Computed values

DFT-r2SCAN run on Cu3O6W [Pa-3, no. 205] finished: elastic stiffness C11 = 202 GPa, elastic stiffness C12 = 95.1 GPa, elastic stiffness C44 = 60.7 GPa
DFT-r2SCAN run on Ge4La3Ru4 [I-43m, no. 217] finished: shear modulus G = 43.9 GPa, Young's modulus (Y) = 118 GPa, transverse contraction ratio = 0.35, density = 8.20 g/cm3, incompressibility K = 129 GPa, A^U = 0.03
DFT-r2SCAN run on Co5NdP3 [Pnma, no. 62] finished: 5d orbital population per Nd atom (occupied states) = 2.6, mean energy of the filled neodymium 5d states measured from the Fermi level = -3.45 eV, 3d orbital population per Co atom (occupied states) = 7.9, mean energy of the filled cobalt 3d states measured from the Fermi level = -2.08 eV, 3p orbital population per P atom (occupied states) = 3.7, mean energy of the filled phosphorus 3p states measured from the Fermi level = -5.09 eV
DFT-r2SCAN run on BiO4Te [Cc, no. 9] finished: shear modulus G = 39.9 GPa, Young's modulus (Y) = 103 GPa, transverse contraction ratio = 0.29, density = 7.90 g/cm3, incompressibility K = 78.1 GPa, A^U = 0.60
r2SCAN+rVV10 run on C19H15BrN2O [P-1, no. 2] finished: oxygen electric field gradient (V_zz) = 13.0 ×10²¹ V/m², η_Q(O) = 0.39, magnitude of C_Q(O) = 8.03 MHz, highest zero-field quadrupole resonance frequency of the O nuclei = 2.34 MHz, bromine electric field gradient (V_zz) = 74.2 ×10²¹ V/m², η_Q(Br) = 0.04
DFT-r2SCAN run on Au6GaSnSr2 [Pmmn, no. 59] finished: mean Bader effective charge Q_B of Sr = 1.49 e, mean Bader effective charge Q_B of Au = -0.65 e, mean Bader effective charge Q_B of Ga = 0.55 e, mean Bader effective charge Q_B of Sn = 0.33 e
DFT-HSE06 run on LaS3Sb [P21/c, no. 14] finished: theoretical VBM–CBM gap = 2.26 eV
DFT-r2SCAN run on MgSn2SrZn [I-4m2, no. 119] finished: reflectance at a wavelength of 450 nm = 54 %, reflectance at a wavelength of 550 nm = 58 %, reflectance at a wavelength of 633 nm = 52 %, reflectance at a wavelength of 650 nm = 51 %
DFT-r2SCAN run on IrNi5 [Amm2, no. 38] finished: shear modulus G = 89.5 GPa, Young's modulus (Y) = 238 GPa, transverse contraction ratio = 0.33, density = 11.8 g/cm3, incompressibility K = 231 GPa, A^U = 0.36
r2SCAN+rVV10 run on BaF8MnSn2 [P-1, no. 2], 119Sn nuclear gamma resonance (NGR) spectrum finished: Sn isomer shift relative to CaSnO3 or SnO2 = 3.81 mm/s, QS(Sn) = 1.57 mm/s, tin electric field gradient (V_zz) = -18.9 ×10²¹ V/m², η_Q(Sn) = 0.08
r2SCAN+rVV10 shifted to the HSE06 gap run on HgMgTe2 [I-42d, no. 122] finished: real part of the refractive index at 589 nm with the electric field perpendicular to c = 3.20, refractive index n_c at 589 nm = 3.17
DFT-r2SCAN run on Co6FeSi3 [P21/m, no. 11] finished: atomic volume = 10.7 Å³ per atom
DFT-r2SCAN run on Au5K3Tl [Imma, no. 74] finished: thallium electric field gradient (V_zz) = 21.1 ×10²¹ V/m², η_Q(Tl) = 0.49
DFT-r2SCAN run on Ce2N5TiZr [Cmc21, no. 36] finished: PDOS(E_F) of cerium 5d orbitals per eV per atom of Ce = 0.10, PDOS(E_F) of cerium 4f orbitals per eV per atom of Ce = 2.02, PDOS(E_F) of zirconium 4d orbitals per eV per atom of Zr = 0.11, PDOS(E_F) of titanium 3d orbitals per eV per atom of Ti = 0.029, PDOS(E_F) of nitrogen 2p orbitals per eV per atom of N = 0.018
r2SCAN shifted to the HSE06 gap run on Ca6Ge2O [Fm-3m] finished: direct optical absorption coefficient α at λ = 589 nm = 38 per μm, ideal solar cell efficiency for a 0.5 μm thick absorber with direct absorption only = 24.0 %
r2SCAN+U+rVV10 run on Br14Co3K6 [P3, no. 143] finished: distance between the nearest cobalt and bromine atoms = 2.39 angstrom, distance between the nearest potassium and bromine atoms = 3.21 angstrom
r2SCAN+rVV10 run on Bi2Se2Te [Immm, no. 71] finished: electron effective mass along the b axis = 0.046 m_e, m_e* along c = 0.45 m_e, electron effective mass along the a axis = 0.46 m_e
DFT-r2SCAN run on CaHfMg14 [P-6m2, no. 187] finished: reflectance at a wavelength of 450 nm = 79 %, reflectance at a wavelength of 550 nm = 80 %, reflectance at a wavelength of 633 nm = 78 %, reflectance at a wavelength of 650 nm = 78 %
DFT-r2SCAN run on Cu2F8KSr [I-4, no. 82] finished: distance between the nearest copper and fluorine atoms = 1.76 angstrom, distance between the nearest strontium and fluorine atoms = 2.44 angstrom, distance between the nearest potassium and fluorine atoms = 2.69 angstrom
r2SCAN+rVV10 run on In2La5Te2 [Cmce, no. 64] finished: bulk modulus = 49 GPa
DFT-r2SCAN run on CuPd2Sb [Fm-3m, no. 225] finished: interband part of Im ε(ω) at a photon energy of 3 eV = 10, interband part of Im ε(ω) at a photon energy of 5 eV = 6.3
r2SCAN+rVV10 run on C12H13N3O4 [Cc, no. 9] finished: electron band mass = 21.00 m_e
DFT-r2SCAN run on Rb2Zn(SeO4)2·6H2O [P21/c] finished: m_e* at 20° from [10−1] = 0.58 m_e, m_e* at 2° from [101] = 0.59 m_e, electron effective mass along the b axis = 0.61 m_e
DFT-r2SCAN run on GaLa2Mg3Ni2 [Cm, no. 8] finished: volume-normalized absorption cross section of a small nanosphere in water (400–700 nm) = 16 μm²/μm³, volume-normalized absorption cross section of a small nanosphere in water (700–1350 nm) = 5.1 μm²/μm³